## HgInGa4Se8 in P-42m, -1% (001) biaxial strain
DFT-HSE06 results
density of states within about 0.4 eV of the Fermi level: 0.191 states/eV per atom

## PbSn4HgSe6 in P2/m
v2-sregTM results
density of states within about 0.4 eV of the Fermi level: 0.230 states/eV per atom

## Ti2MoWAg6Al6 in Fmmm, +2.4% [010] uniaxial strain
WC results
density of states within about 0.4 eV of the Fermi level: 0.694 states/eV per atom

## Ti5S4Se6 in Cm, Cm order with 50% unlike pairs
r2SCAN+D3(BJ) results
density of states within about 0.4 eV of the Fermi level: 0.259 states/eV per atom
energy relative to the C2/m order with 53% unlike pairs: 0.978 meV/atom

## CaNbO2 in R-3m
PBEsol+SOC results
density of states within about 0.4 eV of the Fermi level: 0.291 states/eV per atom

## trimolybdenum heptaantimonide (Mo3Sb7) in Im-3m, -1% [001] uniaxial strain
DFT-r2SCAN results
density of states within about 0.4 eV of the Fermi level: 0.808 states/eV per atom
energy relative to the unstrained cell: 0.927 meV/atom
uniaxial stress, positive in tension: -1.249 GPa

## Ir2Rh4Al3Sn3 in Pmmm
DFT-PBEsol results
density of states within about 0.4 eV of the Fermi level: 0.412 states/eV per atom
shear modulus (Hill average): 35.15 GPa
Young's modulus (Hill average): 99.40 GPa
Poisson's ratio (Hill average): 0.414
longitudinal speed of sound in a polycrystal: 4.593 km/s
transverse speed of sound in a polycrystal: 1.760 km/s

## SrFeRuO6 in P-31m
MGGAC results
remark: doubtful: the run may have ended in a false, metastable or unconverged electronic or spin state
density of states within about 0.4 eV of the Fermi level: 0.205 states/eV per atom
spin polarisation near the Fermi level: 7.49 %
largest spin moment on one atom: 2.549 μB